Computed values

[r2SCAN+rVV10] La6AlSe5 [C2/m, no. 12] (remark: metallic, and in good metals electrons carry most of the heat): bulk-to-shear modulus ratio = 1.89, longitudinal acoustic velocity = 4.38 km/s, v_t = 2.44 km/s, mean sound velocity v_m = 2.72 km/s, Debye temp. = 263 K, minimum phonon thermal conductivity = 0.55 W/m-K
[DFT-r2SCAN] Rh6Sn3B2Bi2 [P-62m, no. 189] (remark: metallic, and in good metals electrons carry most of the heat): bulk-to-shear modulus ratio = 2.48, longitudinal acoustic velocity = 4.66 km/s, v_t = 2.39 km/s, mean sound velocity v_m = 2.67 km/s, Debye temp. = 311 K, minimum phonon thermal conductivity = 0.80 W/m-K
[DFT-r2SCAN] Hf2FePdBi2 [I-42d, no. 122]: bulk-to-shear modulus ratio = 2.30, longitudinal acoustic velocity = 4.04 km/s, v_t = 2.12 km/s, mean sound velocity v_m = 2.37 km/s, Debye temp. = 256 K, minimum phonon thermal conductivity = 0.61 W/m-K
[r2SCAN+rVV10] MgMnIn4Se8 [R3m, no. 160]: bulk-to-shear modulus ratio = 3.04, longitudinal acoustic velocity = 4.05 km/s, v_t = 1.94 km/s, mean sound velocity v_m = 2.18 km/s, Debye temp. = 220 K, minimum phonon thermal conductivity = 0.51 W/m-K
[DFT-r2SCAN] Ru2TaSn [I4/mmm, no. 139] (remark: metallic, and in good metals electrons carry most of the heat): bulk-to-shear modulus ratio = 3.31, longitudinal acoustic velocity = 5.05 km/s, v_t = 2.35 km/s, mean sound velocity v_m = 2.64 km/s, Debye temp. = 312 K, minimum phonon thermal conductivity = 0.85 W/m-K
[DFT-r2SCAN] Ca3Mg7Rh4 [C2/m] (remark: metallic, and in good metals electrons carry most of the heat): bulk-to-shear modulus ratio = 2.34, longitudinal acoustic velocity = 4.85 km/s, v_t = 2.53 km/s, mean sound velocity v_m = 2.83 km/s, Debye temp. = 306 K, minimum phonon thermal conductivity = 0.73 W/m-K
[DFT-r2SCAN] Sc4Fe3Ga16 [P4/mmm, no. 123] (remark: metallic, and in good metals electrons carry most of the heat): bulk-to-shear modulus ratio = 1.81, longitudinal acoustic velocity = 5.03 km/s, v_t = 2.84 km/s, mean sound velocity v_m = 3.15 km/s, Debye temp. = 370 K, minimum phonon thermal conductivity = 0.93 W/m-K
[DFT-r2SCAN] EuAuAs [P6_3/mmc, no. 194] (remark: metallic, and in good metals electrons carry most of the heat): bulk-to-shear modulus ratio = 1.97, longitudinal acoustic velocity = 3.37 km/s, v_t = 1.85 km/s, mean sound velocity v_m = 2.06 km/s, Debye temp. = 214 K, minimum phonon thermal conductivity = 0.48 W/m-K
[r2SCAN+rVV10] Ba5Bi3F [I4/mcm]: bulk-to-shear modulus ratio = 1.53, longitudinal acoustic velocity = 2.89 km/s, v_t = 1.71 km/s, mean sound velocity v_m = 1.89 km/s, Debye temp. = 166 K, minimum phonon thermal conductivity = 0.30 W/m-K
[DFT-r2SCAN] Y4Mg3Ir [P4/mmm] (remark: metallic, and in good metals electrons carry most of the heat): bulk-to-shear modulus ratio = 2.13, longitudinal acoustic velocity = 4.17 km/s, v_t = 2.24 km/s, mean sound velocity v_m = 2.50 km/s, Debye temp. = 253 K, minimum phonon thermal conductivity = 0.55 W/m-K
[DFT-r2SCAN] Pd4InGa3 [R3, no. 146] (remark: metallic, and in good metals electrons carry most of the heat): bulk-to-shear modulus ratio = 2.90, longitudinal acoustic velocity = 4.48 km/s, v_t = 2.18 km/s, mean sound velocity v_m = 2.45 km/s, Debye temp. = 292 K, minimum phonon thermal conductivity = 0.79 W/m-K
[DFT-r2SCAN] ThPtSn [F-43m, no. 216]: bulk-to-shear modulus ratio = 2.55, longitudinal acoustic velocity = 3.93 km/s, v_t = 1.99 km/s, mean sound velocity v_m = 2.23 km/s, Debye temp. = 224 K, minimum phonon thermal conductivity = 0.50 W/m-K
[DFT-r2SCAN] MnCoB2 [Amm2, no. 38] (remark: metallic, and in good metals electrons carry most of the heat): bulk-to-shear modulus ratio = 1.42, longitudinal acoustic velocity = 8.15 km/s, v_t = 4.91 km/s, mean sound velocity v_m = 5.43 km/s, Debye temp. = 800 K, minimum phonon thermal conductivity = 2.4 W/m-K
[r2SCAN+U] Bi2MnF12 [P1, no. 1]: bulk-to-shear modulus ratio = 1.51, longitudinal acoustic velocity = 3.14 km/s, v_t = 1.86 km/s, mean sound velocity v_m = 2.06 km/s, Debye temp. = 258 K, minimum phonon thermal conductivity = 0.68 W/m-K
[DFT-r2SCAN] Y3Ag2Zn4 [C2/m, no. 12] (remark: metallic, and in good metals electrons carry most of the heat): bulk-to-shear modulus ratio = 2.40, longitudinal acoustic velocity = 4.14 km/s, v_t = 2.14 km/s, mean sound velocity v_m = 2.40 km/s, Debye temp. = 260 K, minimum phonon thermal conductivity = 0.62 W/m-K
[r2SCAN+rVV10] C22H24O6S2 [P-1, no. 2]: bulk-to-shear modulus ratio = 2.56, longitudinal acoustic velocity = 3.72 km/s, v_t = 1.89 km/s, mean sound velocity v_m = 2.12 km/s, Debye temp. = 303 K, minimum phonon thermal conductivity = 0.97 W/m-K